Calculated properties

Task: estimate the r2SCAN result for ScMn₆Sn₆ (space group #191).
Answer: K_0 65 GPa

Task: estimate the r2SCAN result for Rb₃ScV₂O₈ (space group #164).
Answer: K_0 57 GPa

Task: estimate the r2SCAN result for SrIr₂O₆ (space group #162).
Answer: K_0 105 GPa

Task: estimate the r2SCAN+rVV10 result for Bi₃SiS₆ (space group #2).
Answer: K_0 35 GPa

Q: What does r2SCAN give for Tl2Hf5N3 (space group R-3m)?
A: The K_0 is 170 GPa.

Task: estimate the r2SCAN+rVV10 result for RbCdBr3 (space group Pnma).
Answer: K_0 22 GPa

Q: What does r2SCAN give for TiV₂Mo (space group #71)?
A: The K_0 is 164 GPa.

Task: estimate the PBEsol result for Sr₂Pt₄In₃ (space group #64).
Answer: K_0 104 GPa